Simulation summary

| crystal | space group | case | functional | result |
|---|---|---|---|---|
| BaSiO3 | R-3m | Zn on Si's site | r2SCAN, against HSE06's band edges | min(E_T − E_V, E_C − E_T) for the deepest defect level 1.36 eV |
| ordered Mg₀.₂Cd₀.₈Se | I4̄ | Hᵢ | r2SCAN+rVV10, against HSE06's band edges | min(E_T − E_V, E_C − E_T) for the deepest defect level 0.30 eV; position of the defect's donor level below E_CBM 0.30 eV; acceptor CTL w.r.t. VBM 1.64 eV; defect formation energy of interstitial hydrogen in the +1 charge state for E_F at the top of the valence band 0.51 eV |
| calcium metagermanate perovskite | Pnma | Znᵢ | r2SCAN, against HSE06's band edges | min(E_T − E_V, E_C − E_T) for the deepest defect level 0.19 eV |
| ordered In₀.₈₇₅Al₀.₁₂₅As | F4̄3m | Feᵢ | r2SCAN+rVV10, against HSE06's band edges | min(E_T − E_V, E_C − E_T) for the deepest defect level 0.22 eV |
| CS₂ (carbon disulfide) | Cmce | Hᵢ | r2SCAN+rVV10, against HSE06's band edges | min(E_T − E_V, E_C − E_T) for the deepest defect level 1.44 eV; position of the defect's donor level below E_CBM 2.79 eV; acceptor CTL w.r.t. VBM 2.41 eV; defect formation energy of interstitial hydrogen in the +1 charge state for E_F at the top of the valence band 0.67 eV |
| YTa₇O₁₉ (yttrium heptatantalate) | P6̄c2 | Bᵢ | r2SCAN, against HSE06's band edges | min(E_T − E_V, E_C − E_T) for the deepest defect level 1.09 eV |
| Cu₄Sn₇S₁₆ | R3m | Alᵢ | r2SCAN, against HSE06's band edges | min(E_T − E_V, E_C − E_T) for the deepest defect level 0.21 eV |
| ReTe₂ (rhenium ditelluride) | P1̄ | Hᵢ | r2SCAN+rVV10, against HSE06's band edges | min(E_T − E_V, E_C − E_T) for the deepest defect level 0.20 eV; position of the defect's donor level below E_CBM 0.20 eV; acceptor CTL w.r.t. VBM 0.67 eV; defect formation energy of interstitial hydrogen in the +1 charge state for E_F at the top of the valence band 1.21 eV |